Calculated properties

According to r2SCAN+D4, orthorhombic LiAsTeS (space group Pmc2₁) has a net magnetic moment of 0.00 μB per atom.

According to r²SCAN, Mn2TeI2 (space group Cc) has a density of 5.26 g/cm³, an energy above competing phases of 95 meV/atom and a cohesive energy of 2.88 eV/atom.

According to GGA-PBE, monoclinic ScCs₃Br₄Cl₂ (space group C2/c) has a net magnetic moment of 0.00 μB per atom.

At the r2SCAN+rVV10 level, orthorhombic CaSr₂Br₆ (space group Pnnm) shows an energy above competing phases of 38 meV/atom.